First-principles data

When ordered Cs$_{0.5}$Rb$_{0.5}$KPtTe$_{2}$ (C2, #5) is calculated with HISS (remark: doubtful), the m$_{e}$* is 0.44 m_0.
We ran DFT-PBEsol on Ti$_{4}$Nb$_{3}$(101) surface (I4/mmm, #139) (9.7 Å slab) and found that its average DOS within approximately ±0.2 eV of the Fermi level is 1.574 states/eV per atom.
When MnCoSn4 (I422) is calculated with DFT (LDA), the average DOS within approximately ±0.2 eV of the Fermi level is 0.812 states/eV per atom, the spin polarization around the Fermi energy is -49.28 % and the maximum local spin moment is 1.894 μB.
When LaPbSbO$_{6}$(11$\bar{2}$0) surface (P312, #149) (5.5 Å slab) is calculated with DFT (r2SCAN), the conduction band minimum below the vacuum level is 5.1 eV.
When Au incorporated on the Hg sublattice in Pd$_{5}$HgP (P4/mmm, #123) (sublattice concentration 1/4) is calculated with DFT-PBEsol, the ΔE$_{sub}$ is 0.5 eV.
We ran DFT-PBEsol on CoAlGe (P4/nmm, #129) and found that its average DOS within approximately ±0.4 eV of the Fermi level is 0.474 states/eV per atom, its spin polarization around the Fermi energy is 12.57 % and its maximum local spin moment is 0.428 μB.
We ran TM on Cs$_{2}$NaCrF$_{6}$ (Fm$\bar{3}$m, #225) and found that its maximum local spin moment is 2.786 μB.
We ran vdW-DF3-opt1 on the (100) surface of HfNi2B2 (I4/mmm) (10.2 Å film) and found that its work function φ is 4.7 eV.
When Ta4Ru (I4/m) is calculated with DFT-PBEsol, the K$_{0}$ is 235 GPa.
We ran DFT (r2SCAN) on Ir substituting for Pt (4-fold site) in Ba2Pt3AuGa4 (P-4m2) (1 in 12) and found that its ΔE$_{sub}$ is 1.0 eV.
We ran HISS on TaW$_{3}$(010) surface (Immm, #71) (4.5 Å slab) (remark: doubtful: it includes the strain energy of another functional's geometry) and found that its γ$_{surf}$ is 3.7 J/m^2.
We ran PET-OMat-S (machine-learned potential) on Hf2ZrTi7Zn10 (I4mm) and found that its shear modulus (VRH average) is 47.62 GPa, its E$_{Hill}$ is 125.0 GPa, its Γ-point frequency of the computational cell's topmost phonon branch is 285.3 cm⁻¹, its excess enthalpy over a mechanical mixture of P4/mmm HfZr$_{4}$Zn$_{5}$ and P4/mmm HfTi$_{4}$Zn$_{5}$ is 3.457 meV/atom, its ν (Hill average) is 0.313 and its longitudinal acoustic velocity (polycrystalline average) is 4.896 km/s.